{"compound": "the aqueous equilibrium [Rh(H2O)6]³⁺ + C3H3N2⁻ ⇌ [Rh(C3H4N2)(OH)(H2O)4]²⁺ + H2O", "system": "ligand, in any protonation state: pyrazole", "method": "ωB97M-V/SMD//B3LYP-D4 with no outer waters", "remark": "this method missed its lab check; the method's mean absolute error on like measurements is 9.3 log units", "log10 of the stability constant at 25 °C": 34.4, "standard reaction free energy ΔG° at 25 °C [kJ mol⁻¹]": -196.5}
{"compound": "elementary step CH2CHCHO* + * → CH2CHCO* + H* on Ni(111)", "method": "harmonic transition-state theory on RPBE//rev-vdW-DF2", "log10 of the rate constant of the forward reaction in s⁻¹ at 200 °C": 8.5, "log10 of the rate constant of the forward reaction in s⁻¹ at 300 °C": 9.3, "log10 of the rate constant of the forward reaction in s⁻¹ at 400 °C": 9.9, "log10 of the site-normalized backward rate constant in s⁻¹ at unit coverages, 300 °C": 8.5, "log10 of the reactive sticking coefficient at 300 °C": -5.2}
{"compound": "reaction Me-amd* → CH3NC(CH3)NCH2* + H* on Ni/Si-terminated NiSi(010) (axes b < a < c)", "system": "Me-amd: N,N'-dimethylacetamidinate", "method": "RPBE//rev-vdW-DF2", "remark": "the barrier may be too low, as DFT didn't follow the whole path", "reaction barrier measured from the adsorbed reactant [eV]": 1.48}
{"compound": "tantalum nitride", "space_group": "Fm-3m, no. 225", "system": "isolated [110] wire in vacuum, 0.78 nm in diameter,, 14 atoms/cell, cell formula Ta7N7, 300 K, I ∥ wire axis", "method": "PBEsol on rescaled r²SCAN geometries", "remark": "not checked against measurements", "ballistic Landauer conductance at μ − E_F = -0.2 eV [G₀]": 3.00, "ballistic Landauer conductance at μ − E_F = -0.1 eV [G₀]": 3.00, "ballistic Landauer conductance at μ − E_F = +0.1 eV [G₀]": 3.23, "ballistic Landauer conductance at μ − E_F = +0.2 eV [G₀]": 3.60}
{"compound": "polar orthorhombic (Pca21) Hf0.5Zr0.5O2 with Er on 6.25% of the cation sites and compensating vacancies on 1.56% of the O sites", "system": "(001) film at -2% biaxial strain, one quasi-random Hf15Zr15Er2O63 cell, uniform polarization reversal through the tetragonal structure", "method": "r²SCAN", "remark": "the same calculation in r2SCAN+rVV10 missed its lab check; real films switch at far lower fields", "intrinsic coercive field from max. dE/dP along the path, forward switching [MV/cm]": 10.7, "intrinsic coercive field from the maximum slope of the switching path, backward [MV/cm]": 8.0}
{"compound": "the reaction Si2Cl6* → SiCl2SiCl3* + Cl* on Si-terminated IrSi(011) (axes b < a < c) precovered with 3.8 PF3 per nm²", "system": "1.57 nm² cell", "method": "RPBE//rev-vdW-DF2", "remark": "the saddle has no imaginary mode on a rigid slab; the saddle is mainly another motion than the bond's breaking", "transition-state energy referenced to the vapor-phase reactant [eV]": 2.52, "ΔΔE_TS (covered − clean, each vs. gas phase) [eV]": 1.01}
{"compound": "gaseous LuF3", "system": "name: lutetium trifluoride", "method": "binary-encounter-Bethe (BEB) theory on G0W0 levels//ωB97X-D3(BJ)", "remark": "not checked against measurements", "σ_ion (total, electron impact, 15 eV) [Å²]": 0.147, "σ_ion (total, electron impact, 20 eV) [Å²]": 1.42, "σ_ion (total, electron impact, 30 eV) [Å²]": 3.47, "σ_ion (total, electron impact, 50 eV) [Å²]": 5.78, "σ_ion (total, electron impact, 70 eV) [Å²]": 6.88, "σ_ion (total, electron impact, 100 eV) [Å²]": 7.51}
{"compound": "Mn segregated to the coincidence interface between Ir(111) and TiN(001)", "system": "areal solute density 1/1.02 nm⁻², commensurate 16:11 surface cells, θ = 4.3°, ε(TiN) = 3.6%, 0.3%", "method": "r²SCAN", "remark": "not checked against measurements; an idealized interface, with no sites tried inside the TiN", "segregation energy at the most stable site, relative to a substitutional site in bulk Ir (negative = favorable segregation) [eV]": -0.20}
{"compound": "cubic indium oxide", "system": "Ir_In defect, charge +3, spin 3/2, on the In site with 6 O at a mean 2.18 Å, about S6 symmetry, nucleus: Ir with 6 O at 1.93 Å, part of the defect and with the most spin", "method": "HSE06", "remark": "transition-metal guests' couplings missed their lab check; the orbital term is left out, and may be large; the isotropic part lacks core polarization; in a test radical the isotropic part was over 25% off the all-electron value", "anisotropic ¹⁹³Ir hyperfine constant b (A∥ = a + 2b) [MHz]": 0.25}
{"compound": "H3PO4-induced splitting of Si(OH)2F-OSiH3 (SiO2 model cluster) at its Si–O bond under aqueous conditions", "system": "associative pathway, 2 additional explicit waters, etchant concentration 1 mol/L", "method": "ωB97M-V/SMD//B3LYP-D4", "remark": "this method missed its lab check; in ωB97M-V/SMD it lies below a neighboring minimum, so is no barrier from that side", "free energy at 25 °C of the third activated complex (cleavage of the Si-O bond) with the separated reactants taken as zero [kJ mol⁻¹]": 51.2}
{"compound": "amorphous In-Ga oxide (In:Ga = 1:5)", "system": "Ga atom (bonded to 4 O; 3.85 Å from the defect) at interstitial H (charge -1; as a hydroxyl; nearest metals Ga at 2.2 Å, Ga at 2.3 Å, Ga at 2.3 Å, Ga at 2.6 Å and Ga at 2.7 Å)", "method": "LAK on r²SCAN geometries", "remark": "such values missed their lab check; a learned potential made the glass; metals trap two of the electrons, and in HSE06 such forms are almost never as stable as charge +1; includes a lasting rearrangement of the glass", "⁷¹Ga quadrupolar coupling constant C_Q [MHz]": -16.2}
{"compound": "the first transition state in the aqueous cleavage of the Si-N bond of Si(NH2)3-NH2 (a cluster model of silicon nitride) by water (helped by H3PO4)", "system": "3 further explicit waters, etchant at 1 mol/L, associative path; at this point: Si-O forms", "method": "ωB97M-V/SMD//B3LYP-D4", "forming-bond Si–O Wiberg index": 0.14}
{"compound": "amorphous InGa3Zn2O8 with an amorphous Al2O3 overlayer", "system": "O atom (bonded to 3 Al at 1.77 to 1.84 Å; 3.1 Å from the defect's centre; 3.4 Å into the amorphous Al2O3 from the interface) at an O vacancy (charge 0; 1.2 Å into the amorphous Al2O3 from the interface) in a stack", "method": "HSE06 ΔSCF", "remark": "atoms' shifts narrowly missed their lab check; one small model of the interface; includes a wider rearrangement of the stack; atoms move off their sites", "O 1s binding energy shift with respect to the same atom without the defect [eV]": 0.37}
{"compound": "the aqueous cleavage of the W-O bond of WO2(OH)-OWO2OH (a cluster model of WO3) by acetic acid", "system": "3 further explicit waters, etchant at 1 mol/L, a path on which the metal first binds the new group", "method": "PBE0-D3(BJ)/SMD//B3LYP-D4", "remark": "this method missed its lab check; the metal has fewer neighbors than in many solids, so may react far more easily than its film; the metal may hold too few waters; ωB97M-V's barriers on metals are below measured ones; forms with a further bridge, which can be much lower, were left out", "Gibbs energy of activation at 25 °C taken as the largest increase from the reactants or any preceding minimum [kJ mol⁻¹]": 40.2, "per-bond log10 TST rate (rate in s⁻¹) for 1 M etchant at T = 25 °C": 5.8}
{"compound": "amorphous phase of In-Ga-Zn-O with 1:1:4 cation stoichiometry", "system": "Zn atom (with a share of the trapped electrons; neighbours O at 2.03, 2.03 and 2.04 Å; nearest metal Zn at 2.67 Å; 1.66 Å from the defect) at an O vacancy with one H 3.4 Å away (charge -1; as H on metal; the missing O was bonded to 1 Ga and 2 Zn; the metals nearest to the vacant site are Zn at 1.6 Å, Zn at 1.7 Å, Zn at 2.1 Å, Zn at 2.2 Å and Zn at 3.3 Å)", "method": "r²SCAN", "remark": "not checked against measurements; a learned potential made the glass; it may ionize in a larger cell; metals trap two of the electrons, and in HSE06 such forms are almost never as stable as charge +1; includes a lasting rearrangement of the glass; without the cell's charged background, about 0.2 eV higher per unit of positive charge; with the core hole its sign may differ", "initial-state ΔBE(Zn 1s) vs. the Zn mean in the defect-free film [eV]": 0.66, "initial-state chemical shift of the Zn 1s XPS binding energy from the same atom's defect-free value [eV]": 0.71}
{"compound": "PbZrO3", "space_group": "Pbam", "system": "Re on Pb's site, on the 4h site with 8 O neighbours at a mean 2.73 Å", "method": "r²SCAN", "remark": "the spin is unsure", "m_loc(Re), q = -1, PAW-sphere projection [μ_B]": 1.72, "m_loc(Re), q = -2, PAW-sphere projection [μ_B]": 0.86}